r2SCAN meta-GGA predicts that ameghinite (NaB3O3(OH)4) has an elastic constant (C46) of 1.8 GPa.
r2SCAN meta-GGA predicts that Pd7SnSi2 [I4/mmm] has an elastic constant (C11) of 238 GPa, an elastic constant (C12) of 168 GPa, an elastic constant (C13) of 120 GPa, an elastic constant (C33) of 260 GPa, an elastic constant (C44) of 48.9 GPa and an elastic constant (C66) of 103 GPa.
r2SCAN meta-GGA gives VZn7 [Fm-3m, no. 225] an elastic constant (C11) of 118 GPa, an elastic constant (C12) of 72.6 GPa and an elastic constant (C44) of 57.3 GPa.
r²SCAN+U predicts that Ca3Mg2Fe(CO3)6 [P-1, no. 2] has an elastic constant (C45) of 8.1 GPa, an elastic constant (C46) of 5.2 GPa and an elastic constant (C56) of 23.6 GPa.
r2SCAN meta-GGA gives HoCuW2O8 [P2/c, no. 13] an elastic constant (C11) of 241 GPa, an elastic constant (C12) of 72.7 GPa, an elastic constant (C13) of 113 GPa, an elastic constant (C22) of 120 GPa, an elastic constant (C23) of 74.4 GPa and an elastic constant (C33) of 215 GPa.
r2SCAN meta-GGA predicts that Ta3V8Mo [P3m1] has an elastic constant (C11) of 326 GPa, an elastic constant (C12) of 156 GPa, an elastic constant (C13) of 168 GPa, an elastic constant (C33) of 300 GPa, an elastic constant (C44) of 67.9 GPa and an elastic constant (C14) of -1.1 GPa.
r2SCAN meta-GGA predicts that BaMgIn3 [I-4m2, no. 119] has an elastic constant (C11) of 71.3 GPa, an elastic constant (C12) of 21.2 GPa, an elastic constant (C13) of 24.6 GPa, an elastic constant (C33) of 74.7 GPa, an elastic constant (C44) of 32.6 GPa and an elastic constant (C66) of 25.8 GPa.
r2SCAN meta-GGA predicts that Gd3BiO3 [C2/m, no. 12] has an elastic constant (C11) of 146 GPa, an elastic constant (C12) of 76.1 GPa, an elastic constant (C13) of 58.4 GPa, an elastic constant (C22) of 186 GPa, an elastic constant (C23) of 76.6 GPa and an elastic constant (C33) of 139 GPa.
r2SCAN meta-GGA gives Ba6RhPd2Pt [R3, no. 146] an elastic constant (C11) of 38.2 GPa, an elastic constant (C12) of 20.8 GPa, an elastic constant (C13) of 20.3 GPa, an elastic constant (C33) of 34.1 GPa, an elastic constant (C44) of 12.0 GPa and an elastic constant (C14) of -1.0 GPa.
r²SCAN+U gives Cs2KMnF6 [I4/mmm, no. 139] an elastic constant (C11) of 63.6 GPa, an elastic constant (C12) of 34.3 GPa, an elastic constant (C13) of 20.6 GPa, an elastic constant (C33) of 74.2 GPa, an elastic constant (C44) of 15.5 GPa and an elastic constant (C66) of 22.8 GPa.
r²SCAN+rVV10 gives Sr2Ag4BiSb3 [P-4m2, no. 115] an elastic constant (C11) of 80.5 GPa, an elastic constant (C12) of 52.9 GPa, an elastic constant (C13) of 43.8 GPa, an elastic constant (C33) of 94.8 GPa, an elastic constant (C44) of 19.6 GPa and an elastic constant (C66) of 21.6 GPa.
r2SCAN meta-GGA predicts that Sc5HfC4 [C2/m] has an elastic constant (C46) of -5.0 GPa.
r2SCAN meta-GGA predicts that Ca3GaAl3 [C2/m] has an elastic constant (C11) of 82.5 GPa, an elastic constant (C12) of 31.1 GPa, an elastic constant (C13) of 23.3 GPa, an elastic constant (C22) of 59.0 GPa, an elastic constant (C23) of 36.2 GPa and an elastic constant (C33) of 79.9 GPa.
r2SCAN meta-GGA predicts that Sc6BiP2S3 [C2/m, no. 12] has an elastic constant (C46) of -10.0 GPa.
r2SCAN meta-GGA gives Y4S3 [C2/m] an elastic constant (C46) of -10.2 GPa.
r²SCAN+rVV10 predicts that Rb2Ge2S5 [C2/c, no. 15] has an elastic constant (C11) of 29.5 GPa, an elastic constant (C12) of 12.8 GPa, an elastic constant (C13) of 12.2 GPa, an elastic constant (C22) of 27.1 GPa, an elastic constant (C23) of 11.1 GPa and an elastic constant (C33) of 29.1 GPa.
r2SCAN meta-GGA gives Ba6Mg7 [R-3m] an elastic constant (C11) of 27.1 GPa, an elastic constant (C12) of 11.2 GPa, an elastic constant (C13) of 9.4 GPa, an elastic constant (C33) of 33.0 GPa, an elastic constant (C44) of 7.6 GPa and an elastic constant (C14) of -0.3 GPa.
r²SCAN+rVV10 gives GaPSe2S2 [P1, no. 1] an elastic constant (C45) of -0.2 GPa, an elastic constant (C46) of -1.0 GPa and an elastic constant (C56) of 2.4 GPa.
r2SCAN meta-GGA gives MgFe6Ga6 [Immm, no. 71] an elastic constant (C11) of 238 GPa, an elastic constant (C12) of 44.9 GPa, an elastic constant (C13) of 84.3 GPa, an elastic constant (C22) of 238 GPa, an elastic constant (C23) of 39.2 GPa and an elastic constant (C33) of 244 GPa.
r²SCAN+rVV10 predicts that NaTaCl6 [P21/c, no. 14] has an elastic constant (C44) of 10.9 GPa, an elastic constant (C55) of 5.9 GPa, an elastic constant (C66) of 7.5 GPa, an elastic constant (C15) of 2.0 GPa, an elastic constant (C25) of -0.5 GPa and an elastic constant (C35) of -0.4 GPa.
r²SCAN+rVV10 predicts that Ge3F8 [P21/c, no. 14] has an elastic constant (C46) of 4.4 GPa.
r2SCAN meta-GGA predicts that ZrTi2 [Cmcm, no. 63] (remark: elastically unstable) has an elastic constant (C44) of 43.0 GPa, an elastic constant (C55) of 42.7 GPa and an elastic constant (C66) of -13.9 GPa.
r2SCAN meta-GGA gives Cd4SiS6 [Cc, no. 9] an elastic constant (C46) of 0.1 GPa.
r2SCAN meta-GGA gives CuAsP [P21/c, no. 14] an elastic constant (C11) of 147 GPa, an elastic constant (C12) of 59.7 GPa, an elastic constant (C13) of 60.2 GPa, an elastic constant (C22) of 142 GPa, an elastic constant (C23) of 60.9 GPa and an elastic constant (C33) of 131 GPa.
r2SCAN meta-GGA predicts that Nb3Ge [P42/n] has an elastic constant (C16) of 6.5 GPa.
r2SCAN meta-GGA gives TiFe6Al6 [Immm, no. 71] an elastic constant (C44) of 57.7 GPa, an elastic constant (C55) of 117 GPa and an elastic constant (C66) of 64.6 GPa.
r2SCAN meta-GGA predicts that Sc6GaTe2 [P-62m, no. 189] has an elastic constant (C11) of 137 GPa, an elastic constant (C12) of 51.8 GPa, an elastic constant (C13) of 43.1 GPa, an elastic constant (C33) of 118 GPa and an elastic constant (C44) of 54.6 GPa.
r2SCAN meta-GGA gives Y3MnAl3Si2 [P-62m] an elastic constant (C11) of 162 GPa, an elastic constant (C12) of 37.3 GPa, an elastic constant (C13) of 61.0 GPa, an elastic constant (C33) of 174 GPa and an elastic constant (C44) of 95.2 GPa.
r²SCAN+rVV10 predicts that Y4GaPTe2 [P2/m] has an elastic constant (C11) of 124 GPa, an elastic constant (C12) of 37.2 GPa, an elastic constant (C13) of 44.8 GPa, an elastic constant (C22) of 117 GPa, an elastic constant (C23) of 50.8 GPa and an elastic constant (C33) of 112 GPa.
r²SCAN+rVV10 predicts that PdSn4P2 [P2/m, no. 10] has an elastic constant (C44) of 21.1 GPa, an elastic constant (C55) of 35.5 GPa, an elastic constant (C66) of 23.9 GPa, an elastic constant (C15) of -22.8 GPa, an elastic constant (C25) of -7.8 GPa and an elastic constant (C35) of -9.4 GPa.
r2SCAN meta-GGA predicts that SrB2S4 [Cc, no. 9] has an elastic constant (C44) of 28.8 GPa, an elastic constant (C55) of 23.4 GPa, an elastic constant (C66) of 16.7 GPa, an elastic constant (C15) of -5.7 GPa, an elastic constant (C25) of -3.2 GPa and an elastic constant (C35) of -25.8 GPa.
r2SCAN meta-GGA predicts that VCr2AlB4 [Pmmm, no. 47] has an elastic constant (C11) of 549 GPa, an elastic constant (C12) of 65.0 GPa, an elastic constant (C13) of 88.5 GPa, an elastic constant (C22) of 391 GPa, an elastic constant (C23) of 85.9 GPa and an elastic constant (C33) of 473 GPa.